Computed values

With DFT (PBEsol), we obtain for ordered Cd$_{0.75}$Zn$_{0.25}$S in P$\bar{4}$3m (+1% biaxial strain in (001), no Poisson relaxation) an energy relative to the unstrained structure of 1.957 meV/atom and a ⟨σ$_∥$⟩ (tension positive) of 1.327 GPa.